First-principles data

HSE06 run on interstitial oxygen near the interface between amorphous SiO2 and the underlying amorphous InGaZnO4, host a-SiO2, depth from interface 1: 1.8 Å, bonded neighbors: 2 Si at q = +2, 2 Si at q = -2 (remark: one site in one model; a metastable level; includes a wider rearrangement of the stack; the defect moves or rebonds away from this site; not converged with the cell's size; an unsure charge correction; its depth differs with its charge; this method missed its lab check) finished: transition level above valence band of amorphous InGaZnO4 (+2/+1) = 1.41 eV, transition level below conduction band of amorphous InGaZnO4 (+2/+1) = 1.22 eV, transition level above valence band of amorphous SiO2 (+2/+1) = 1.91 eV, transition level below conduction band of amorphous SiO2 (+2/+1) = 5.56 eV